According to DD-PBE0, O interstitial in amorphous In-Ga-Zn-O (In:Ga:Zn = 1:3:6) (E_F − E_CBM = 0, Δμ = 0 with respect to ½O2) (remark: a learned potential made the glass; not checked against measurements, and a related check on crystals missed) has a site-to-site standard deviation of the formation energy in charge state 0 of 0.25 eV and a site-to-site standard deviation of the formation energy in charge state -2 of 0.32 eV.
At the HSE06 ΔSCF on r²SCAN+rVV10 geometries level, an N atom (in C12H30HfN3; bonded to 2 C and Hf) of the adsorbed product of the step O-H* + Hf(NEt2)4 → O-Hf(NEt2)3* + HNEt2 on hydroxylated (-111) face of monoclinic-phase HfO2 bearing 2.3 terminal and 2.3 bridging OH groups per square nanometer (surface concentration Γ = 0.76 nm⁻²) (remark: its lab check passed, but had no case like this; the product may have lower forms) shows a binding energy E_b of the nitrogen 1s level with respect to the vacuum level of the surface without adsorbates (calibrated to one measured line) of 402.44 eV.
According to DFT (LDA), polar orthorhombic (Pca21) ZrO2 with La on 3.12% of the cation sites and Cl on 1.56% of the anion sites (fully relaxed, one Zr31LaO63Cl special quasirandom structure (SQS), single-domain, x_1 along the long axis and x_3 along P, with P referenced to fluorite) (remark: not checked against measurements) has a piezoelectric constant e33 of -1.76 C m⁻², a piezoelectric constant e31 of -1.33 C m⁻², a piezoelectric constant e32 of -1.72 C m⁻², a piezoelectric constant e15 of -0.21 C m⁻² and a piezoelectric constant e24 of 0.71 C m⁻².
According to DFT (r2SCAN), an O atom (bonded to 1 In and 2 Ga; 2.55 Å from the defect) at an O vacancy holding one H (charge -1; as H on metal; the missing O was bonded to 3 In and 1 Ga; nearest metals In at 1.6 Å, In at 1.8 Å, In at 2.2 Å, Zn at 3.5 Å and Ga at 3.6 Å) in amorphous InGaZnO4 (remark: such values missed their lab check; a learned potential made the glass; metals trap two of the electrons, and in HSE06 such forms are almost never as stable as charge +1; the sign means little, as η is near 1) has a ¹⁷O quadrupole coupling constant (C_Q) of 4.80 MHz and a quadrupolar asymmetry of 0.91.
According to PBE0-D3(BJ)/SMD//B3LYP-D4, the reaction H2O + Si(OH)3(NHSiF3) → Si(OH)3(NH2) + SiF3(OH) in aqueous solution (in pure water, 1 M undissociated molecules, continuum solvation only) (remark: checked against only a few measurements) has a Gibbs free energy change for the reaction at 25 °C of -29.8 kJ/mol.
At the r²SCAN+rVV10//rev-vdW-DF2 level, the surface reaction RuO3(OH)_ads → RuO3_ads + OH_ads on RuAl(100), Al termination (remark: the same calculation in rev-vdW-DF2 missed its lab check) shows a reaction barrier measured from the adsorbed reactant of 0.48 eV.
At the HSE06 ΔSCF level, the mean line of the regular Si atoms inside the amorphous SiO2 in a stack of nitrided SiO2/4H-SiC (polar faces) (remark: one small model of the interface; includes this model's interface dipole) shows a Si 2p core-electron binding energy (CEBE) from the 4H-SiC VBM, with one-line calibration to experiment of 101.89 eV.
At the PBE0-D3(BJ)//ωB97X-D3(BJ) level, the gas-phase ion-pair dissociation e⁻ + GaF2Br → GaF2⁺ + Br⁻ + e⁻ (remark: not checked against measurements) shows a reaction threshold energy from thermochemistry at 0 K of 9.56 eV.
At the RPBE + Boltzmann transport level, tetragonal Al5 Ni2 Zr1 [I4/mmm, No. 139] (remark: the same calculation in r2SCAN missed its lab check) shows an electrical resistivity due to phonon scattering at 295 K, current along a of 12.3 uOhm cm, a c-axis phonon-limited resistivity at 295 K of 27.9 uOhm cm and a phonon-limited electrical resistivity at 295 K, averaged over directions of 15.2 uOhm cm.
At the binary-encounter-Bethe (BEB) theory on Hartree-Fock orbitals with an ωB97M-V threshold level, gaseous Zr(NMe2)3 (name: tris(dimethylamido)zirconium) (remark: not checked against measurements; Hartree-Fock's electronic state may differ from DFT's) shows a ⟨σ_ion v⟩ for Maxwellian electrons at kT_e = 2 eV of 2.6e-15 m³/s, a ⟨σ_ion v⟩ for Maxwellian electrons at kT_e = 3 eV of 1.1e-14 m³/s, a ⟨σ_ion v⟩ for Maxwellian electrons at kT_e = 5 eV of 4.9e-14 m³/s and a ⟨σ_ion v⟩ for Maxwellian electrons at kT_e = 10 eV of 2.1e-13 m³/s.
According to ωB97M-V/SMD//B3LYP-D4, Si–O bond cleavage in the silicon oxynitride cluster model Si(OSiH3)2(NH2)-OSiH3 by HF2⁻ in aqueous solution (explicit solvation by 3 further H2O, 1 mol dm⁻³ etchant, by an associative mechanism) (remark: this method missed its lab check) has a free energy of the pre-reaction complex with respect to the isolated reactants at 25 °C of 42.5 kJ/mol, a ΔG of the first intermediate (adduct) vs. separated reactants at 25 °C of -24.3 kJ/mol, a Gibbs free energy change ΔG on going from the separated reactants to the second TS (Si–F bond formation) at 25 °C of 4.9 kJ/mol, a relative Gibbs energy of the adduct INT2 (25 °C, separated reactants as zero) of -43.0 kJ/mol, a Gibbs free energy of TS3 (Si-O bond cleavage) relative to the separated reactants at 25 °C of 30.7 kJ/mol and a ΔG of the product complex vs. separated reactants (25 °C) of -16.8 kJ/mol.
According to DFT (PBEsol), randomly placed Si atoms on Ru sites in Ru2Si [Pnma] (6.2 per 100 lattice sites, or 9% of the Ru sites) has an RMS atomic displacement from lattice sites of 0.25 Å and a largest principal strain against the perfect crystal at equal volume (in any cell, uncertain by up to 2 points) of 2.5 %.
At the PBE0-D3(BJ)//ωB97X-D3(BJ) level, the gas-phase dissociative ionization e⁻ + In(allyl)2 → In(allyl) + allyl⁺ + 2 e⁻ (remark: not checked against measurements; a structure keeps a stray imaginary mode) shows a reaction threshold energy from thermochemistry at 0 K of 8.49 eV.
According to DFT (r2SCAN), amorphous oxide of indium, gallium and zinc, metal atomic ratio 4:1:1 (remark: a learned potential made the glass) has an optical dielectric constant of 4.29 and a density of 6.37 g/cm³.
At the rev-vdW-DF2 level, the band of the wag of AsH2 bonded to Ge (one mode per cell) at the reacting site after the step AsH3(g) → AsH2* + H* (at neighbouring atoms of two dimers in one row (bare Ge and bare Ge)) on clean Si(001)-2×1 (2.4 nm² cell) (remark: the product may have lower forms) shows a vibrational frequency in the harmonic approximation of 565 cm^-1.
At the B2GP-PLYP-D3(BJ)//ωB97X-D3(BJ) level, the GaI + Cl⁻ channel of DEA to gaseous GaClI (remark: not checked against measurements) shows a reaction threshold energy from thermochemistry at 0 K of -1.33 eV.